Calculated properties

- orthorhombic strontium scandate (SrSc$_2$O$_4$) (space group Cmcm): r2SCAN meta-GGA modulus of rigidity (G) 86 GPa, elastic modulus (E) 217 GPa